DFT results

the ML HfSe2/ML In2S3 vdW heterostructure (In2S3 in the polar α-In2Se3 phase) (commensurate 1×1 on 1×1 cell with the polar layer strained, on reversal of that layer's dipole to point toward HfSe2 instead of away) was studied in HSE06 on r2SCAN+rVV10 geometries (remark: not checked against measurements), where its variation of the valence band offset (VBO), taken as the edge of HfSe2 minus that of the polar layer equals -1.737 eV, its change in the conduction band discontinuity ΔE_c (HfSe2 minus polar layer) equals -1.641 eV and its atom-averaged electrostatic potential shift, HfSe2 minus polar layer equals 1.702 V. the ML GaSe/ML Ga2Se3 vdW heterostructure (Ga2Se3 in the polar α-In2Se3 phase) (commensurate 1×1 on 1×1 cell with the polar layer strained, on reversal of that layer's dipole to point toward GaSe instead of away) was studied in HSE06 on r2SCAN+rVV10 geometries (remark: not checked against measurements), where its variation of the valence band offset (VBO), taken as the edge of GaSe minus that of the polar layer equals -1.267 eV and its atom-averaged electrostatic potential shift, GaSe minus polar layer equals 1.300 V. the ML WS2/ML Al2Se3 vdW heterostructure (Al2Se3 in the polar α-In2Se3 phase) (2×2 on √3×√3 cells, rotated by 30°, the polar layer strained to fit, as the polar layer's dipole switches from away from WS2 to toward it) was studied in rev-vdW-DF2 with spin-orbit coupling (remark: not checked against measurements), where its variation of the valence band offset (VBO), taken as the edge of WS2 minus that of the polar layer equals -1.754 eV and its atom-averaged electrostatic potential shift, WS2 minus polar layer equals 1.749 V. Within HSE06 on r2SCAN+rVV10 geometries, monolayer SnS2 on a polar monolayer of α-In2Se3-type Ga2Se3 (1×1 on 1×1 cells, the polar layer strained to fit, as the polar layer's dipole switches from away from SnS2 to toward it) (remark: not checked against measurements; rough, as the gap is nearly or fully closed) is found to have a variation of the valence band offset (VBO), taken as the edge of SnS2 minus that of the polar layer of -1.428 eV, a change in the conduction band discontinuity ΔE_c (SnS2 minus polar layer) of -1.372 eV and an atom-averaged electrostatic potential shift, SnS2 minus polar layer of 1.386 V. Within HSE06 on r2SCAN+rVV10 geometries, the ML WSe2/ML In2S3 vdW heterostructure (In2S3 in the polar α-In2Se3 phase) (2×2 on √3×√3 cells, rotated by 30°, the polar layer strained to fit, as the polar layer's dipole switches from away from WSe2 to toward it) (remark: not checked against measurements) is found to have a variation of the valence band offset (VBO), taken as the edge of WSe2 minus that of the polar layer of -1.589 eV, a change in the conduction band discontinuity ΔE_c (WSe2 minus polar layer) of -1.590 eV and an atom-averaged electrostatic potential shift, WSe2 minus polar layer of 1.566 V.